Computed values

r2SCAN ΔSCF on r2SCAN+rVV10 geometries run on hydroxylated (-111) surface of monoclinic HfO2 with 2.3 terminal and 2.3 bridging OH groups per nm², surface Hf atom (bonded to 6 O, and to O of the adsorbate; 1.8 Å below the adsorbate-free surface's top heavy atom) beside intact adsorbed tBuCOOH, coverage 0.76 per nm² (remark: its lab check passed, but had no case like this; its calibration, in a metal, may not carry over; at best metastable, as a reacted form is lower; less sure for a transition metal in a compound) finished: Hf 4f7/2 binding energy (referenced to the vacuum level of the adsorbate-free surface, calibrated to one measured line) = 21.54 eV
r2SCAN run on non-crystalline InGaZnO4, Ga atom (bonded to 4 O; 2.42 Å from the defect) at interstitial H (charge -1; as a hydroxyl; nearest metals Ga at 2.4 Å, In at 2.6 Å, Ga at 2.7 Å, Zn at 2.8 Å and In at 3.3 Å) (remark: not checked against measurements; a learned potential made the glass; it may ionize in a larger cell; metals trap two of the electrons, and in HSE06 such forms are almost never as stable as charge +1; without the cell's charged background, about 0.2 eV higher per unit of positive charge; with the core hole its sign may differ) finished: ΔEB(Ga 1s, initial state) with respect to the pristine-film Ga average = 0.37 eV, Ga 1s BE shift (initial state only, same atom, defective minus pristine) = 0.40 eV
PBEsol run on otherwise H-covered Si(001)-2×1, band of the Ge-Si stretch of SiH3 bonded to Ge (mixed with the motion of the slab's own bonds; one mode per cell) at the reacting site after the step SiH3Cl(g) → SiH3* + Cl* (at neighbouring atoms of two dimers in one row (bare Ge and bare Ge)), 2.4 nm² cell (remark: not checked against measurements; the product may have lower forms) finished: IR intensity per cell with the field normal to the surface = 0.0 km/mol
r2SCAN run on alpha-quartz SiO2, Hf incorporated on the Si sublattice complexed with F in an interstitial position, charge -1 (remark: such values missed their lab check) finished: initial-state O 1s BE shift vs. pristine bulk (one atom at 2.1 Å from the defect center, lower-valued of 2 distinct environments there) = -2.04 eV, initial-state chemical shift of the oxygen 1s binding energy, referenced to the perfect lattice, for the atom with the higher value of 2 distinct kinds lying 2.1 Å from the centre of the defect = -1.94 eV, ΔEB(O 1s) w.r.t. perfect bulk (initial-state approx., 1 atom, 2.4 Å from defect center) = -1.39 eV, ΔEB(Si 2p) w.r.t. perfect bulk (initial-state approx., 1 atom, 2.8 Å from defect center) = -1.20 eV, initial-state O 1s BE shift vs. pristine bulk (one atom at 3.0 Å from the defect center, lower-valued of 2 distinct environments there) = -1.96 eV, initial-state chemical shift of the oxygen 1s binding energy, referenced to the perfect lattice, for the atom with the higher value of 2 distinct kinds lying 3.0 Å from the centre of the defect = -1.01 eV
r2SCAN+rVV10 run on Y-doped polar orthorhombic ZrO2 (Pca2₁) with Y on 12.5% of cation sites, compensating vacancies on 3.12% of O sites, and the dopants filling adjacent cation planes normal to b in turn, stress-free, Zr28Y4O62 cell (remark: the polar phase is strongly distorted) finished: CN_eff(Y) = 6.9, average length of bonds to Y = 2.288 Å, CN_eff(Zr) = 6.5, average length of bonds to Zr = 2.141 Å, CN_eff(O) = 3.4, average length of bonds to O = 2.154 Å
RPBE//r2SCAN+rVV10 run on otherwise H-covered Si(001)-2×1, with one C atom in the nearest like top site that isn't bonded to the site, reaction Ge2H6(g) → GeH3* + GeH3* (dissociative adsorption) at the two atoms of one dimer (bare Si and bare Si), 2.36 nm² cell (remark: not checked against measurements; other bonds change too; the product isn't quite the equation's) finished: E(product) − E(separated reactants) = -0.69 eV
harmonic transition-state theory on r2SCAN+rVV10//rev-vdW-DF2 run on reaction Ru(CH3C(O)CHC(CH2)O)(acac)2* → Ru(acac)2* + CH3C(O)CHC(CH2)O* on Ru(10-15), acac: acetylacetonate (remark: the same calculation in rev-vdW-DF2 missed its lab check on barriers) finished: log10(k1/s⁻¹), forward step, T = 200 °C = 6.8, log10(k1/s⁻¹), forward step, T = 300 °C = 8.1, log10(k1/s⁻¹), forward step, T = 400 °C = 9.0, log10 of the reverse rate constant in s⁻¹ at 300 °C, per site at unit coverages = -3.3
RPBE//rev-vdW-DF2 run on *CHOH → *HCO + *H over Mo(110) finished: ETS − EIS, with the adsorbed reactant as initial state = 0.70 eV
r2SCAN+rVV10 run on amorphous Si3N4, reaction Si-N + H2S → Si-SH + H-N of one molecule with one Si-N bond, at one 1.65 Å bond picked for a low transition state and for a low product, with the attacked Si bonded to 4 N, and the leaving N to 3 Si at angles of 118° and 132° to the bond (remark: a learned potential made the glass) finished: computed zone-center band gap of the bare supercell before adding the molecule = 3.24 eV